Simulation summary

[rev-vdW-DF2] adsorbed SiH2I2 on the NH-terminated TiN(111) surface, with NH groups occupying all of the next N positions, coverage 1.08 per nm², reacted: split into SiH2 (on N) and 2 × I (unbound), 2 I-Si bonds opened (remark: not checked against measurements; an idealized termination; other products may be lower): energy of reactive adsorption from the gas phase, negative for exothermic adsorption = -0.93 eV
[r2SCAN] O-doped Ir Σ5 (210)[001] symmetric tilt grain boundary (fcc), 1 solute atom per 0.83 nm² (remark: only its sign was checked against measurements; a lower, rearranged form isn't counted; the fracture surfaces are metastable): effect of solute on work of separation, per solute atom, Rice-Wang (positive = cohesion-enhancing, negative = embrittling), without solute rearrangement to other surface sites = -2.67 eV, ΔW_sep (solute at its as-cleaved surface site) = -0.52 J m⁻²
[a collision-limit estimate on PBE0-D3(BJ)] gas-phase reaction TiMeCl3 → TiMeCl2 + Cl (remark: not checked against measurements): log10 k∞ (s⁻¹), upper bound, 200 °C = -27.1, log10 k∞ (s⁻¹), upper bound, 300 °C = -19.3, log10 k∞ (s⁻¹), upper bound, 400 °C = -13.9
[r2SCAN] single O atom inserted into amorphous Mo2C, averaged over cells (remark: not checked against measurements; a learned potential made the glass): zero-point correction to the solution energy at the most stable site (from triplet O2 gas) = 0.04 eV, zero-point correction to the activation energy of permeation (from triplet O2 gas) = 0.02 eV, zero-point correction to the activation energy of diffusion = -0.02 eV